Calculated properties

Q: What does r2SCAN molecular dynamics give for the recoil ejection of W from the surface of bare (100) face of W (primary knock-on atom: outermost W with 9 W–W bonds to the surface, 8.911 eV along the outward normal, 0.80 nm² simulation cell, 0 K, one trajectory)?
A: The atomic-sphere magnetic moment of the W at t = 192.06 fs is 4.43 μB and the atomic-sphere magnetic moment of the W at t = 246.06 fs is 4.53 μB.